Calculated properties

AlIn2GaO4F4 in Cm, no. 8 was studied in r2SCAN meta-GGA (remark: doubtful: the cell and its end members may not have kept one structure), where its energy of mixing from AlGa3O4F4 and AlIn3O4F4 in the P3m1 structure equals 25.87 meV/atom.